When ZrNb$_{2}$Al$_{4}$ in No. 139 is calculated with r2SCAN+rVV10, the r2SCAN+rVV10 work of adhesion to GaN(10−10) is 2.87 J/m².